First-principles data

crystal; space group; system; functional; remark; result
AgBSSe; I212121, no. 24; -; PET-OMat-S (machine-learned potential); -; "shear modulus (VRH average) 27.87 GPa; E_VRH 74.88 GPa; highest phonon frequency at q = 0 for the cell used in the calculation 636.5 cm⁻¹; ν (Hill average) 0.344; aggregate compressional wave velocity V_P 4.674 km s⁻¹; polycrystalline transverse sound velocity 2.281 km s⁻¹"
K2BaMoWO8; R3m; -; evGW@r2SCAN; -; computed E_g 7.7 eV
Hf4Ti4BiAsSb2; Amm2, no. 38; -; OFR2; -; heat of formation -0.5 eV per atom
delta-AuSn; P63/mmc, no. 194; +1% uniaxial strain along [11-20]; LDA; -; "electronic DOS in a window of about ±0.2 eV centered on the Fermi energy 0.330 states/eV per atom; average electron speed at the Fermi level 11.35 10⁵ m/s"
AuInTe2; I-42d, no. 122; -; PBEsol; -; K_0 50 GPa
Ag3Pt5; Amm2, no. 38; -; WC; -; electronic DOS in a window of about ±0.4 eV centered on the Fermi energy 0.852 states/eV per atom
Hf2Mo3Cr; R-3m, no. 166; -; r2SCAN-L; -; electronic DOS in a window of about ±0.4 eV centered on the Fermi energy 0.638 states/eV per atom
TaTi5C4Si2; P3m1, no. 156; -; SevenNet-l3i5 (machine-learned potential); -; cell volume per atom 12 Å3/atom
HfSnPt2Se8; P2/m, no. 10; +1.2% uniaxial strain along [100]; r2SCAN+D3(BJ); -; wavenumber of the lowest-lying optical phonon at the Brillouin zone centre (negative if imaginary) -58.83 cm⁻¹
LuAgSeTe; R-3m, no. 166; -; LDA; doubtful: it includes the strain energy of another functional's geometry; heat of formation -0.9 eV per atom
W2Ni; I4/mcm, no. 140; -; optB86b-vdW; -; cell volume per atom 14 Å3/atom
SrLi2SiTe4; I-42m, no. 121; +2.4% biaxial strain in the (001) plane; HSE06; -; wavenumber of the lowest-lying optical phonon at the Brillouin zone centre (negative if imaginary) 51.25 cm⁻¹